First-principles data

According to MACE-MPA-0+D3(BJ) (machine-learned potential), AlSbO4 (space group P3121) has a volume of 14.8 Å3/atom. According to SevenNet-0 (machine-learned potential), monoclinic ordered LaGa$_{0.5}$Al$_{0.5}$O$_{3}$ (space group #12) (under biaxial strain of -0.5% in the (001) plane) has an elastic strain energy of 0.572 meV per atom and an average in-plane stress (tensile positive) of -1.578 GPa. According to LDA, monoclinic Al$_{3}$B$_{3}$N$_{4}$As$_{2}$ (space group #8) has a mass per unit volume of 3.244 g/cm^3, an average nearest-neighbor distance of 1.658 Å, a unit cell dimension a of 15.15 Å, a b-axis lattice constant of 2.875 Å, a lattice constant c of 8.829 Å and a lattice parameter β (conventional cell) of 121.8 °. According to HSE06@PBE, trigonal ordered Ge$_{0.5}$Si$_{0.5}$O$_{2}$ (space group #150) has a computed min. direct gap of 5.915 eV. According to GGA-PBEsol, Mg4SnGeSi2O12 (space group P1) (+2% biaxial strain in the (100) plane) has a longest Si–neighbour distance in the first coordination sphere of 1.675 Å and a strain component in the direction normal to (100) of -1.518 %. At the r²SCAN level, monoclinic In$_{2}$O$_{3}$ (indium oxide) (space group #12) (under biaxial strain of +2% in the (100) plane) shows a unit cell dimension a of 11.94 Å, a b-axis lattice constant of 3.379 Å, a lattice constant c of 7.014 Å, a mass per unit volume of 6.799 g/cm^3, an average nearest-neighbor distance of 2.101 Å and a shortest center-to-vertex distance in the In coordination polyhedron of 2.054 Å. In the lab, unstrained In2O3 (bcc, Ia-3) shows a density of 7.18 g/cm³. At the GGA-PBEsol level, trigonal TiSiC$_{2}$ (space group #156) ([0001] axis strained uniaxially by +1%) shows an elastic strain energy of 0.410 meV per atom and a σ$_{uniaxial}$ (tensile > 0) of 1.224 GPa. According to LDA, monoclinic HgZnGaBi$_{2}$ intermetallic (space group #10) has a computed energy band gap of 0.00 eV.